Calculated properties

compound, system, functional, remark, result
bare m-HfO2(-111) surface, "ordered monolayer of the carboxylic acid C13H26O2 (R-COOH → RCOO* + H*, R = dodecyl, H* on a surface anion)", rev-vdW-DF2, "not checked against measurements; a small difference, which magnifies errors", grafting energy per additional molecule between grafting densities of 2.29 and 4.58 nm⁻² (negative = favourable) -2.5 eV
clean TiN(100) surface, "inhibitor layer of 1,2-ethanedithiol (bound by ethanedithiol → C2H5S2* + ½ H2), surface cell area 1.78 nm²", rev-vdW-DF2//r2SCAN+rVV10, r2SCAN+rVV10 missed its lab check on layers' densities and losses, "ΔE_rxn per added molecule, 0 → 0.6 nm⁻² -1.77 eV; ΔE_rxn per added molecule, 0.6 → 1.1 nm⁻² -1.90 eV; ΔE_rxn per added molecule, 1.1 → 1.7 nm⁻² -1.79 eV; ΔE_rxn per added molecule, 1.7 → 2.2 nm⁻² -1.94 eV; ΔE_rxn per added molecule, 2.2 → 2.8 nm⁻² -1.92 eV; ΔE_rxn per added molecule, 2.8 → 3.4 nm⁻² -1.45 eV"
"α-Al2O3 (surface orientation (0001), no adsorbates)", "ordered monolayer of the phosphonic acid C12H24F3O3P (R-PO(OH)2 → RPO3H* + H*, R = 12,12,12-trifluorododecyl, H* on a surface anion)", r2SCAN+rVV10 on rev-vdW-DF2 geometries, "not checked against measurements; a small difference, which magnifies errors; at one density or more, protons moved, so the layer isn't quite the equation's product; at one density or more, includes a rearrangement of the surface", grafting energy per additional molecule between grafting densities of 2.56 and 3.41 nm⁻² (negative = favourable) -2.7 eV
(0001)-oriented alpha-quartz SiO2 substrate with 9.7 geminal surface hydroxyls per nm², "ordered monolayer of the silanetriol C4H12O3Si (O-H* + R-Si(OH)3 → O-Si(OH)2R* + H2O, R = butyl)", optB88-vdW on rev-vdW-DF2 geometries, "not checked against measurements; the silanes aren't cross-linked; a small difference, which magnifies errors; at one density or more, includes a rearrangement of the surface", grafting energy per additional molecule between grafting densities of 3.25 and 4.87 nm⁻² (negative = favourable) -1.1 eV
bare monoclinic ZrO2(-111), "ordered monolayer of the amine C8H19N (R-NH2 → RNH2*, R = octyl)", optB88-vdW on rev-vdW-DF2 geometries, "not checked against measurements; a small difference, which magnifies errors", grafting energy per additional molecule between grafting densities of 2.25 and 4.51 nm⁻² (negative = favourable) -1.5 eV
"Cu2O(100) with bridging OH at an areal density of 5.6/nm², standing in for copper's native oxide", "inhibitor layer of butanethiol (bound by BuSH + OH* → C4H9S* + H2O), surface cell area 1.43 nm²", r2SCAN+rVV10, this method missed its lab check on layers' densities and losses, "ΔE_rxn per added molecule, 0 → 0.7 nm⁻² -1.26 eV; ΔE_rxn per added molecule, 0.7 → 1.4 nm⁻² -1.30 eV; ΔE_rxn per added molecule, 1.4 → 2.1 nm⁻² -1.38 eV; ΔE_rxn per added molecule, 2.1 → 2.8 nm⁻² -1.35 eV; ΔE_rxn per added molecule, 2.8 → 3.5 nm⁻² -1.25 eV; ΔE_rxn per added molecule, 3.5 → 4.2 nm⁻² -1.30 eV"
bare (110) face of tungsten, "inhibitor layer of octylphosphonic acid (bound by OctPO3H2 → PC8H18O3* + ½ H2), surface cell area 1.48 nm²", rev-vdW-DF2//r2SCAN+rVV10, r2SCAN+rVV10 missed its lab check on layers' densities and losses, "ΔE_rxn per added molecule, 4 → 4.7 nm⁻² -2.34 eV"
non-crystalline TiO2 with 4.1 surface OH groups per square nanometer, "inhibitor layer of acetylacetone (enol) (bound by Hacac + OH* → C5H7O2* + H2O), surface cell area 1.46 nm²", optB88-vdW//r2SCAN+rVV10, r2SCAN+rVV10 missed its lab check on layers' densities and losses; one patch of a glass that a learned potential made; sensitive to the site, "ΔE_rxn per added molecule, 0 → 0.7 nm⁻² -1.04 eV; ΔE_rxn per added molecule, 0.7 → 1.4 nm⁻² -0.74 eV; ΔE_rxn per added molecule, 1.4 → 2 nm⁻² -0.17 eV; ΔE_rxn per added molecule, 2 → 2.7 nm⁻² -0.14 eV"
bare Cu(111), "inhibitor layer of butanethiol (bound by BuSH → C4H9S* + ½ H2), 1.48 nm² cell", rev-vdW-DF2//r2SCAN+rVV10, r2SCAN+rVV10 missed its lab check on layers' densities and losses, "ΔE_rxn per added molecule, 4 → 4.7 nm⁻² -1.12 eV; ΔE_rxn per added molecule, 4.7 → 5.4 nm⁻² -0.88 eV; ΔE_rxn per added molecule, 5.4 → 6.1 nm⁻² -1.42 eV; ΔE_rxn per added molecule, 6.1 → 6.7 nm⁻² 1.60 eV"
Mo(110) (clean surface), "ordered monolayer of the phosphonic acid C12H27O3P (R-PO(OH)2 → RPO3H* + ½ H2, R = dodecyl)", rev-vdW-DF2, "not checked against measurements; a small difference, which magnifies errors", grafting energy per additional molecule between grafting densities of 3.58 and 4.09 nm⁻² (negative = favourable) -4.0 eV; grafting energy per additional molecule between grafting densities of 4.09 and 4.77 nm⁻² (negative = favourable) -4.7 eV
bare Ru(0001), "ordered monolayer of the carboxylic acid C3H6O2 (R-COOH → RCOO* + ½ H2, R = ethyl)", rev-vdW-DF2, "not checked against measurements; a small difference, which magnifies errors", grafting energy per additional molecule between grafting densities of 3.97 and 4.54 nm⁻² (negative = favourable) -2.3 eV; grafting energy per additional molecule between grafting densities of 4.54 and 5.29 nm⁻² (negative = favourable) -1.1 eV
clean C54-TiSi2(001) surface, "inhibitor layer of butanethiol (bound by BuSH → C4H9S* + H*), surface cell area 1.57 nm²", r2SCAN+rVV10, this method missed its lab check on layers' densities and losses; the slab has a lower form, "ΔE_rxn per added molecule, 3.8 → 4.5 nm⁻² -1.46 eV; ΔE_rxn per added molecule, 4.5 → 5.1 nm⁻² -1.42 eV; ΔE_rxn per added molecule, 5.1 → 5.7 nm⁻² -0.54 eV"